With DD-RSH-CAM, we obtain for an interstitial Ti atom in cubic La₂O₃ (remark: a lower state may be missing; this method missed its lab check on levels) a zero-phonon transition energy for hole capture by the q = +3 defect of 3.83 eV, a Franck-Condon shift d_FC for capture of a hole by a center of charge +3 of 1.46 eV, an average vibrational quantum for hole capture by a center of charge +3 of 69 meV, a lower-bound Huang-Rhys factor for capture of a hole by the defect with charge +3 of 21.2, a classical nonradiative hole-trapping barrier (defect charge +3 before capture) of 0.96 eV and a luminescence band maximum for radiative capture of a hole by the defect with charge +3 of 2.37 eV.